DFT results

orthorhombic Ti3TaMo8 (Immm, No. 71), substitutional iron on the molybdenum site (Fe(Mo)) (next to 4 Mo, 1 Ta and 3 Ti), 1 out of 24 / PET-OMat-S (machine-learned potential) / substitution energy E_sub 0.29 eV
monoclinic Y3Cu4Zn2 (C2/m, No. 12), (010) slab, film 6.4 angstroms in thickness / vdW-DF3-opt2 (remark: doubtful: it includes the strain energy of another functional's geometry) / specific surface energy 1.46 J/m^2
trigonal Ti6In2N (P-3m1, No. 164), (10-10) slab, film 10.2 angstroms in thickness / r²SCAN+D3(BJ)-ATM / density of states within about 0.2 eV of the Fermi energy 1.294 states/eV per atom
ZrMn6Sn6 (P6/mmm), Cd substituting for Sn (site 2 of 3), 1 in 18 / DFT (PBEsol) / substitution energy E_sub 0.96 eV
monoclinic HfNb2Mo8 (C2/m, No. 12), substitutional lead on the niobium site (Pb(Nb)), 25% Pb substitution / HSE12s+SOC / density of states within about 0.4 eV of the Fermi energy 0.521 states/eV per atom
monoclinic In2Sb2SeTe5 (Cm, No. 8), neutral indium interstitial (In(i)), 30-atom simulation cell / r²SCAN+D3(BJ) / maximum atomic displacement in the host lattice 0.362 Å
tetragonal K3H2F (I4/mmm, No. 139), neutral hydrogen monovacancy (V(H)), 30-atom simulation cell / BLYP / net magnetic moment of the simulation cell (spin only) 1.001 Bohr magnetons / largest local spin magnetic moment μ_spin 0.018 Bohr magnetons
tetragonal TbCoC (P42/mmc, No. 131), substitutional yttrium on the terbium site (Y(Tb)), 25% Y substitution / HSE12s (remark: doubtful: the cell isn't fully relaxed) / density of states within about 0.4 eV of the Fermi energy 0.241 states/eV per atom / spin polarisation in the vicinity of the Fermi level -30.99 % / net magnetic moment of the simulation cell (spin only) 26.48 Bohr magnetons / largest local spin magnetic moment μ_spin 5.974 Bohr magnetons
hexagonal Ba3FeN3 (P63/m, No. 176), substitutional carbon on the nitrogen site (C(N)), 1 out of 12 / DFT (PBEsol) / density of states within about 0.4 eV of the Fermi energy 0.381 states/eV per atom / spin polarisation in the vicinity of the Fermi level 2.49 % / net magnetic moment of the simulation cell (spin only) 0.973 Bohr magnetons / largest local spin magnetic moment μ_spin 1.338 Bohr magnetons
Ga4AlBN4Bi2 (Cm) / MACE-MPA-0 (machine-learned potential) (remark: doubtful: it relaxed to a cell whose proportions differ from the given one's by over 8%) / V/N 17.2 Å3/atom
tetragonal red lead (P42/mbc, No. 135), substitutional silver on the lead site (Ag(Pb)) (3-fold site), 1 out of 12 / N12 (remark: doubtful: it includes the strain energy of another functional's geometry) / substitution energy E_sub 3.21 eV
tetragonal Sr4CaZn (P4/mmm, No. 123) / DFT (PBEsol) / frequency of the lowest Γ-point optical mode (negative values denote imaginary frequencies) 38.24 1/cm
tetragonal Ba4Mg3Zn (P4/mmm, No. 123), neutral zinc monovacancy (V(Zn)), 32-atom simulation cell / r²SCAN+SOC / density of states within about 0.4 eV of the Fermi energy 0.940 states/eV per atom
Sr2Ir4GeSb3 (P-4m2) / r2SCAN meta-GGA / lattice parameter a 4.442 Å / cell length c 10.74 Å
orthorhombic Sn3ZnO4 (Amm2, No. 38), substitutional cadmium on the zinc site (Cd(Zn)) (site 1 of 2), 1 out of 4 / HSE06+D3(BJ) (remark: doubtful: it includes the strain energy of another functional's geometry) / substitution energy E_sub 0.39 eV
orthorhombic yttrium sulfide (Pnma, No. 62), (010) slab, film 3.8 angstroms in thickness / DFT-LDA (remark: doubtful: it includes the strain energy of another functional's geometry) / specific surface energy 0.73 J/m^2
Mg3AlB8 (P6/mmm), neutral H interstitial, 48-atom cell, from the pure elements / SOGGA / ΔEf 0.64 eV
orthorhombic Sc3GeTe2 (Fddd, No. 70), (001) slab, film 18.0 angstroms in thickness / r2SCAN meta-GGA / nearest-neighbor distance averaged over all atoms 2.768 Å / vertical distance between the film's topmost and bottommost nuclei 16.52 Å / minimum distance between any two atoms 2.688 Å
tetragonal PrSF (P4/nmm, No. 129), (100) slab, film 3.9 angstroms in thickness / GAM / magnetic moment per atom 0.67 μ_B/atom
monoclinic Ta2NbRu4Co5 (Pm, No. 6), neutral ruthenium monovacancy (V(Ru)) (next to 6 Co, 1 Nb, 2 Ru and 3 Ta), 24-atom simulation cell / MVS / density of states within about 0.4 eV of the Fermi energy 1.161 states/eV per atom
rhombohedral La2PTe (R3m, No. 160) / DFT (PBEsol) / density of states within about 0.4 eV of the Fermi energy 0.503 states/eV per atom
monoclinic Pb4Cd2SnTe7 (Cm, No. 8), substitutional silver on the lead site (Ag(Pb)) (site 2 of 4), 1 out of 12 / HSE06 hybrid DFT / calculated widest gap in the density of states around EF 0.564 eV / calculated energy gap between occupied and unoccupied states 0.000 eV
tetragonal Sc2NbPt9 (P4/mmm, No. 123), substitutional erbium on the scandium site (Er(Sc)), 1 out of 4 / r2SCAN meta-GGA (remark: doubtful) / density of states within about 0.4 eV of the Fermi energy 0.403 states/eV per atom
Zn8S3Se3Te2 (P3m1), neutral Se-on-Te antisite (site 1 of 2), 48-atom cell / HSE06 hybrid DFT / calculated widest gap in the density of states around EF 1.272 eV / calculated energy gap between occupied and unoccupied states 1.272 eV